| compound | system | method | remark | result |
|---|---|---|---|---|
| gaseous HfCp2(OH)⁻ | singlet, anion of: bis(cyclopentadienyl)(hydroxo)hafnium | ωB97X-D3(BJ) | more diffuse functions might bind the anion more; the ion is at best metastable | zero-point energy 4.853 eV |
| gaseous ScOBr⁺ | doublet, cation of: bromooxoscandium | ωB97X-D3(BJ) | - | zero-point energy 0.084 eV |
| gaseous InCl2(OtBu) | name: (tert-butoxo)dichloroindium | ωB97X-D3(BJ) | - | zero-point energy 3.495 eV |
| gaseous GeH3(OtBu)⁻ | doublet, anion of: (tert-butoxy)germane | ωB97X-D3(BJ) | the ion is at best metastable | zero-point energy 3.940 eV |
| gaseous HfCl4(thf)⁻ | doublet, anion of: tetrachloro(tetrahydrofuran)hafnium | ωB97X-D3(BJ) | - | zero-point energy 3.367 eV |
| gaseous ZrCl2Br2⁻ | doublet, anion of: dibromodichlorozirconium | ωB97X-D3(BJ) | - | zero-point energy 0.096 eV; lowest harmonic wavenumber 40 cm-1; highest harmonic wavenumber 362 cm-1 |
| gaseous In(OEt)⁻ | doublet, anion of: ethoxoindium | ωB97X-D3(BJ) | - | zero-point energy 1.862 eV |
| gaseous P4⁻ | doublet, anion of: tetraphosphorus | ωB97X-D3(BJ) | - | zero-point energy 0.164 eV |
| gaseous GaH2Cl⁺ | doublet, cation of: chlorodihydridogallium | ωB97X-D3(BJ) | - | zero-point energy 0.322 eV |
| gaseous Rh(hfac)(C2H4)2⁻ | doublet, anion of: bis(ethylene)(hexafluoroacetylacetonato)rhodium | ωB97X-D3(BJ) | - | zero-point energy 4.775 eV |
| gaseous WF6(SMe2) | name: (dimethyl sulfide)hexafluorotungsten | ωB97X-D3(BJ) | - | zero-point energy 2.566 eV |
| gaseous Ti(NEt2)2⁺ | doublet, rearranged, cation of: bis(diethylamido)titanium | ωB97X-D3(BJ) | - | zero-point energy 7.611 eV |
| gaseous TeH(OSiMe3)⁺ | doublet, cation of: hydrido(trimethylsiloxo)tellurium | ωB97X-D3(BJ) | - | zero-point energy 3.338 eV |
| gaseous C2F6 | name: hexafluoroethane | ωB97X-D3(BJ) | - | zero-point energy 0.807 eV; lowest harmonic wavenumber 67 cm-1; highest harmonic wavenumber 1434 cm-1 |
| gaseous SiBr(OMe) | name: bromo(methoxo)silicon | ωB97X-D3(BJ) | - | zero-point energy 1.198 eV; lowest harmonic wavenumber 40 cm-1; highest harmonic wavenumber 3161 cm-1 |
| gaseous Fe(CO)4(CNMe)⁻ | doublet, in loosely held pieces, anion of: tetracarbonyl(methyl isocyanide)iron | ωB97X-D3(BJ) | - | zero-point energy 2.150 eV |
| gaseous YCl3(OMe2)⁻ | doublet, anion of: trichloro(dimethyl ether)yttrium | ωB97X-D3(BJ) | - | zero-point energy 2.309 eV |
| gaseous ScBr3⁻ | doublet, anion of: scandium tribromide | ωB97X-D3(BJ) | - | zero-point energy 0.061 eV |
| gaseous Cu(acac)(CNMe) | name: (acetylacetonato)(methyl isocyanide)copper | ωB97X-D3(BJ) | - | zero-point energy 4.375 eV |
| gaseous TeBr⁺ | triplet, cation of: tellurium monobromide | ωB97X-D3(BJ) | - | zero-point energy 0.021 eV; harmonic wavenumber 338 cm-1 |
| gaseous Mo(CO)(NH3) | name: ammine(carbonyl)molybdenum | ωB97X-D3(BJ) | - | zero-point energy 1.210 eV; lowest harmonic wavenumber 60 cm-1; highest harmonic wavenumber 3597 cm-1 |
| gaseous TiH2Cl⁺ | triplet, rearranged, cation of: chlorodihydridotitanium | ωB97X-D3(BJ) | - | zero-point energy 0.404 eV |
| gaseous LaMeCl2 | name: dichloro(methyl)lanthanum | ωB97X-D3(BJ) | - | zero-point energy 0.946 eV; lowest harmonic wavenumber 44 cm-1; highest harmonic wavenumber 3101 cm-1 |
| gaseous GeCl3⁻ | singlet, anion of: trichlorogermyl radical | ωB97X-D3(BJ) | - | zero-point energy 0.085 eV |